compound; symmetry; system; functional; remark; result
2H-MoS2; P63/mmc; O on S's site next to Ta on Mo's site, 2H polytype, at the measured lattice, charge -1, Cs symmetry, local vibrational mode: the highest of 3; r2SCAN; -; "mode kinetic energy fraction on the defect O 0.85; higher of the kinetic energy distribution (KED) fractions for the 2 molybdenum atoms 2.08 Å from the defect's oxygen 0.03; squared amplitude of the normalised mass-weighted eigenvector on a Mo atom 2.08 Å from the defect O, smaller of 2 such values 0.03; angle between the c axis and the displacement of the defect O atom 8 degrees"
cubic yttrium oxide; -; defect pair of a Si-on-Y substitution and an Al-on-Y substitution (SiY–AlY), charge -1, C1 symmetry, local vibrational mode: the 3rd highest of 5 found about its light atoms, mainly a stretch of O-Al; r2SCAN; the structure may be metastable in r2SCAN; "modal KE fraction (O neighbour, 1.82 Å from defect Al) 0.50; mode kinetic energy fraction on the defect Al 0.13; mode kinetic energy fraction on the larger contributor of 2 nearby O atoms 0.06; mode kinetic energy fraction on the smaller contributor of 2 nearby O atoms 0.06"